Formula	Symmetry	System	Method	Remark	Substitution energy E_sub [eV]
RbCu2Br3	Cmcm	iodine substitutional on bromine (IBr) (4-fold site), 1 in 12	SOGGA	doubtful: it includes the strain energy of another functional's geometry	0.21
ScRhGaAl4	P4/mmm	indium substitutional on aluminum (InAl), 1 in 16	PET-MAD-S 1.6 (machine-learned potential)	-	0.67